{"compound": "rutile SnO2", "system": "at 6 GPa", "method": "GGA-PBEsol", "relative enthalpy ΔH vs. the P6222 polymorph [meV per atom]": -840.0}
{"compound": "low quartz (SiO2)", "system": "at 5 GPa", "method": "PET-OMAD-S+D3(BJ) (machine-learned potential)", "relative enthalpy ΔH vs. the P6222 polymorph [meV per atom]": -75.14}